SrIrBN [P4/nmm], (100) surface, 9.4 Å film by HSE06 -> calculated band gap 0.00 eV
Ga5 Ir1 Sc3 [#189], (10-10) surface, 5.7 Å film by r²SCAN -> work function 3.79 eV
Cu2 In2 Pd2 Ti1 Zr1 [#115] by r²SCAN -> lattice constant a 4.514 Å, lattice constant c 6.447 Å
O6 Ru1 Y3 [#148], neutral copper interstitial (Cu$_\text{i}$), 40-atom cell, from the pure elements by r²SCAN (remark: doubtful: it includes the strain energy of another functional's geometry) -> formation energy 2.96 eV